Computed values

The initial uptake of (cyclopentadienyl)tris(dimethylamido)hafnium after the inhibitor 1,2,4-triazole (100 Pa; a full layer wherever it stays) on bare tungsten(110) versus amorphous SiO$_{2}$, OH coverage 4.1 nm⁻² (10 Pa precursor partial pressure) was studied in transition-state theory on rev-vdW-DF2//r2SCAN+rVV10 (no better than guessing on published processes) (remark: this method missed its lab check on sticking probabilities; first steps on ideal surfaces, not a film's selectivity; one patch of a glass that a learned potential made; the slab has a lower form; this approach missed its lab check on selectivity; uptake on W(110) is rough), where its log10 of the ratio of the uptake rate on W(110) to that on SiO$_{2}$ at 150 °C equals -7.5, its log10 of the ratio of the uptake rate on W(110) to that on SiO$_{2}$ at 250 °C equals -8.2 and its log10 of the ratio of the uptake rate on W(110) to that on SiO$_{2}$ at 350 °C equals -8.6.